We ran r²SCAN on a (100) slab of P4Pd2Sr (about 10 Å thick (on the ordered crystal's own axes), with Sb for the outermost P) (remark: doubtful) and found that its density of states within about 0.2 eV of the Fermi level is 0.159 states/eV per atom.

We ran DFT-LDA on the (101) surface of AgSn4 (space group P4/nbm) (4.4 Å film) (remark: doubtful) and found that its density of states within about 0.2 eV of the Fermi level is 0.396 states/eV per atom.

When a (0001) slab of Fe7Ni2 (about 7 Å thick ({111} on the underlying cubic axes), with Co for the outermost Fe) is calculated with DFT-LDA, the density of states within about 0.2 eV of the Fermi level is 1.278 states/eV per atom, the spin polarisation near the Fermi level is -49.67 % and the largest spin moment on one atom is 2.581 μB.

We ran GGA-PBEsol on a (0001) slab of AlSiTa (about 11 Å thick, with Ge for the outermost Al) (remark: doubtful: the average over energy may be far from the value at the Fermi level itself, and can even change the other way) and found that its density of states within about 0.2 eV of the Fermi level is 0.556 states/eV per atom.

We ran GGA-PBEsol on a rhombohedral MoTa4(0001) slab (space group R-3m) (9.4 Å film) and found that its density of states within about 0.2 eV of the Fermi level is 1.255 states/eV per atom.

We ran vdW-DF-C09 on a tetragonal PtRh3(100) slab (space group I4/mmm) (5.7 Å film) and found that its density of states within about 0.2 eV of the Fermi level is 1.711 states/eV per atom.

When the (110) surface of IrRhZnGa (space group F-43m) (6.3 Å film) is calculated with HSE12, the density of states within about 0.2 eV of the Fermi level is 0.309 states/eV per atom.

We ran GGA-PBEsol on monoclinic Ag6Au2Mn (space group C2/m) and found that its density of states within about 0.2 eV of the Fermi level is 0.344 states/eV per atom, its spin polarisation near the Fermi level is -20.06 %, its shear modulus (Hill average) is 35.56 GPa, its Young's modulus (Hill average) is 97.70 GPa, its largest spin moment on one atom is 4.075 μB and its Poisson's ratio (Hill average) is 0.374.

When a monoclinic PtTe5(100) slab (space group P2/m) (20.4 Å film) is calculated with r²SCAN, the density of states within about 0.2 eV of the Fermi level is 0.421 states/eV per atom.

We ran r²SCAN+rVV10 on a tetragonal Ge2LaNiRu(100) slab (space group I-4m2) (8.1 Å film) (remark: doubtful: the cells may differ in a second way, such as a distortion that only some of them made, so their differences needn't come from the stated change) and found that its density of states within about 0.2 eV of the Fermi level is 0.527 states/eV per atom.

We ran r²SCAN on a trigonal Co3IrNi2(11-20) slab (space group P3m1) (3.8 Å film) and found that its density of states within about 0.2 eV of the Fermi level is 0.857 states/eV per atom, its spin polarisation near the Fermi level is -59.73 % and its largest spin moment on one atom is 2.155 μB.

When a tetragonal Al2CuPtRu2(110) slab (space group P4/mmm) (8.5 Å film) is calculated with HSE, the density of states within about 0.2 eV of the Fermi level is 0.540 states/eV per atom.

When a (100) film of HfPt2Cu (about 8 Å thick ({110} on the underlying tetragonal axes), with Li for the outermost Cu) is calculated with GGA-PBEsol, the density of states within about 0.2 eV of the Fermi level is 0.749 states/eV per atom.

When a cubic CoMn3Si(001) slab (space group P213) (11.9 Å film) is calculated with GGA-PBEsol (remark: doubtful: the cells may be in different spin or electronic states, so their differences needn't come from the stated change), the density of states within about 0.2 eV of the Fermi level is 1.058 states/eV per atom and the spin polarisation near the Fermi level is 6.25 %.

When a 2D sheet of monoclinic Se8Sn2TaZr (space group P2/m) (1 layer) is calculated with HSE06+D3(BJ), the density of states within about 0.2 eV of the Fermi level is 0.125 states/eV per atom.

When a tetragonal NbSn2(101) slab (space group I4/mcm) (4.3 Å film) is calculated with optPBE-vdW, the density of states within about 0.2 eV of the Fermi level is 0.735 states/eV per atom.

We ran HSE on a tetragonal Hf4Rh3Zn(100) slab (space group I4/mmm) (9.2 Å film) and found that its density of states within about 0.2 eV of the Fermi level is 0.437 states/eV per atom.

We ran GGA-PBEsol on a tetragonal AuMn2Zr3(110) slab (space group P4/mmm) (6.7 Å film) and found that its density of states within about 0.2 eV of the Fermi level is 1.056 states/eV per atom, its spin polarisation near the Fermi level is -37.82 % and its largest spin moment on one atom is 2.158 μB.

When a monoclinic AuSbSn3(100) slab (space group P21/c) (9.6 Å film) is calculated with MS-B86bl, the density of states within about 0.2 eV of the Fermi level is 0.486 states/eV per atom.

When a tetragonal CuH2Ti2(100) slab (space group I4/mmm) (4.7 Å film) is calculated with GGA-PBEsol, the density of states within about 0.2 eV of the Fermi level is 0.834 states/eV per atom.

We ran GGA-PBEsol on an orthorhombic Co4Ni(010) slab (space group Immm) (3.5 Å film) and found that its density of states within about 0.2 eV of the Fermi level is 1.342 states/eV per atom, its spin polarisation near the Fermi level is -74.94 % and its largest spin moment on one atom is 1.821 μB.

We ran vdW-DF-cx on the (110) surface of TiNbPdZn (space group P4mm) (7.9 Å film) and found that its density of states within about 0.2 eV of the Fermi level is 0.815 states/eV per atom.

We ran HSE on a (101) slab of AlPd4Sc5 (about 10 Å thick ({510} on the underlying cubic axes), with Au for the outermost Pd) and found that its density of states within about 0.2 eV of the Fermi level is 0.527 states/eV per atom.

We ran r²SCAN+rVV10 on a tetragonal AlMg4Pd(100) slab (space group I422) (16.8 Å film) and found that its density of states within about 0.2 eV of the Fermi level is 0.424 states/eV per atom.

We ran DFT-LDA on an orthorhombic CoGa2Ti(001) slab (space group Cmcm) (6.2 Å film) and found that its density of states within about 0.2 eV of the Fermi level is 0.765 states/eV per atom.

We ran HSEsol on a (010) slab of CuRh3Zn2 (about 13 Å thick ({110} on the underlying cubic axes), with Au for the outermost Cu) and found that its density of states within about 0.2 eV of the Fermi level is 0.649 states/eV per atom.

When a tetragonal Co2InU2(100) slab (space group P4/mbm) (14.6 Å film) is calculated with DFT-LDA, the density of states within about 0.2 eV of the Fermi level is 1.770 states/eV per atom, the spin polarisation near the Fermi level is 20.73 % and the largest spin moment on one atom is 1.569 μB.

We ran MS1 on a cubic Ir3Rh(111) slab (space group Pm-3m) (17.6 Å film) (remark: doubtful) and found that its density of states within about 0.2 eV of the Fermi level is 1.037 states/eV per atom.

When a trigonal IrPdRu(11-20) slab (space group P3m1) (6.8 Å film) is calculated with DFT-LDA, the density of states within about 0.2 eV of the Fermi level is 1.393 states/eV per atom.

When rhombohedral Ni2PdPt (space group R-3m) is calculated with r²SCAN, the density of states within about 0.2 eV of the Fermi level is 0.589 states/eV per atom, the mean Fermi velocity is 5.040 10⁵ m/s, the spin polarisation near the Fermi level is -47.23 %, the shear modulus (Hill average) is 90.74 GPa, the Young's modulus (Hill average) is 236.7 GPa and the elastic constant C11 is 345.9 GPa.

We ran optB86b-vdW on hexagonal Ag3Pd (space group P63/mmc) and found that its density of states within about 0.2 eV of the Fermi level is 0.295 states/eV per atom.

When the (110) surface of Y5Ir4Ni (space group P4/mmm) (7.1 Å film) is calculated with r²SCAN, the density of states within about 0.2 eV of the Fermi level is 0.549 states/eV per atom.